Formula; Space group; Case; Functional; Remark; Effective mass of electrons [m_e]
ordered In0.25Al0.75P; P3m1; (11-20)-plane biaxial strain: +3%, cell clamped out of plane; PBEsol; -; 0.38
ordered Mg0.5Cd0.5Te; R3m; -; PBEsol; -; 0.11
GaAl5N6; P31m; -; PBE; -; 0.28
CdPbO2; P4mm; -; LDA; doubtful; 0.77
GaAl3B2As6; Cm; -1.5% biaxial strain in the (001) plane, other dimensions held; PBE; -; 0.24
hexagonal BN; -; -1.5% axial strain in the [1-100] direction; rVV10; -; 0.55
BaPbZr2O6; I4mm; -; PBEsol; doubtful; 0.58
Te2Nb2O9; Fdd2; -; PBEsol; -; 1.14
LuScSi2O7; C2; +1.2% (100) biaxial strain; optB88-vdW; -; 2.27
ordered ZnSe0.25Te0.75; I-42m; -; PBE+D3; -; 0.09
WTeO6; I4/m; -; PBE; -; 0.32
BaSrZr2O6; Pmm2; +1.5% (001) biaxial strain; PBEsol; -; 0.51
α-BeCl2; Ibam; -2% (100) biaxial strain; GLLB-SC; -; 0.65
Cd3Bi2S2Cl8; C2/m; -; LDA (VWN); -; 0.71
Zn4Se3Te; P3m1; -; WC; -; 0.09
Ga5AlN6; R3; -0.8% (0001) biaxial strain; LDA; -; 0.20
bayerite H3AlO3; P21/c; -3% biaxial strain in the (100) plane; PBE+D3(BJ); -; 0.44
InGa3Al2As6; C2; +1.8% shear strain between [001] and [010]; LDA; doubtful: the gap is so narrow that the bands may be inverted; 0.02
Li4AlTaO6; Amm2; +1.5% (100) biaxial strain; PBEsol; -; 1.43
WMoSe2Te2; P-6m2; +2.25% uniaxial strain along [1-100]; LAK; -; 0.47
HfTi3O8; C222; at 12 GPa; PBEsol; -; 0.57
PbCdTe2; P3m1; -; PBE; doubtful; 0.33
Cd2HfTiO6; I4/m; -; vdW-DF-cx; -; 0.29
ordered Si0.5Ge0.5; Imm2; -0.5% (010) biaxial strain; GFN1-xTB (tight binding); doubtful: the gap is so narrow that the bands may be inverted; 0.26
ordered Ge0.1Si0.9; Imm2; -; PBEsol; doubtful; 0.25
ScInGaN3; Imm2; -; SCAN; -; 0.22
Li2GeS3; Cc; -; PBE; doubtful; 0.63
B3P2As; Cmc21; -; r2SCAN; doubtful; 0.34
InGa2Al3P6; Cm; +0.8% axial strain in the [001] direction; PBEsol; -; 0.34
beta-Na3SbS4; -; -; r2SCAN; -; 0.86
cubic perovskite PbSnO3; Pm-3m; -1% axial strain in the [001] direction; vdW-DF-C09; -; 0.23
Mg2WGeO6; R3; -; PBE; doubtful; 4.42